{"formula": "Sc2CrH6 (1 1 1)", "sg": "Fm-3m", "case": "11.2 Å film", "xc": "HISS", "EA [eV]": 1.7}